Al$_{2}$GaBSb$_{4}$ (space group Pm) by HSE06 hybrid DFT (remark: without LO-TO splitting) => highest-frequency Γ mode without LO–TO splitting 536 cm⁻¹
Sn$_{4}$GeSi$_{3}$ (space group R3m) by r2SCAN meta-GGA (remark: without LO-TO splitting) => highest-frequency Γ mode without LO–TO splitting 450 cm⁻¹
Ga$_{2}$InN$_{2}$As (space group P3m1), at 10 GPa by r2SCAN meta-GGA (remark: without LO-TO splitting) => highest-frequency Γ mode without LO–TO splitting 691 cm⁻¹
ZnCr$_{6}$Si (space group P4/mmm) by PET-OMat-S (machine-learned potential) (remark: without LO-TO splitting) => highest-frequency Γ mode without LO–TO splitting 358 cm⁻¹
La6Al2O (space group Fm-3m), +1.5% uniaxial strain along [110], other dimensions held by GGA-PBEsol (remark: without LO-TO splitting) => highest-frequency Γ mode without LO–TO splitting 280 cm⁻¹
Rb3Al2GaBi3H3 (space group R3) by HSE06 hybrid DFT (remark: without LO-TO splitting) => highest-frequency Γ mode without LO–TO splitting 1604 cm⁻¹
InLiTe$_{2}$ (space group P-3m1), at 2 GPa by MACE-MPA-0 (machine-learned potential) (remark: without LO-TO splitting) => highest-frequency Γ mode without LO–TO splitting 230 cm⁻¹
Li$_{4}$SSe (space group R-3m) by PET-OMAD-S+D3(BJ) (machine-learned potential) (remark: without LO-TO splitting) => highest-frequency Γ mode without LO–TO splitting 428 cm⁻¹
CSi$_{7}$ (space group Cm) by PET-OMat-S (machine-learned potential) (remark: without LO-TO splitting) => highest-frequency Γ mode without LO–TO splitting 714 cm⁻¹
Ga2AsSb (space group P3m1), at 6 GPa by PET-OMAD-S (machine-learned potential) (remark: without LO-TO splitting) => highest-frequency Γ mode without LO–TO splitting 277 cm⁻¹
Bi$_{2}$Ba$_{5}$OSe (space group P4/mmm), on the lattice of Ba5Bi2OTe by MACE-MPA-0 (machine-learned potential) (remark: without LO-TO splitting) => highest-frequency Γ mode without LO–TO splitting 149 cm⁻¹
ZrSn2Se4Te2 (space group P3m1), +1.5% biaxial strain in the (0001) plane by rVV10 (remark: without LO-TO splitting) => highest-frequency Γ mode without LO–TO splitting 215 cm⁻¹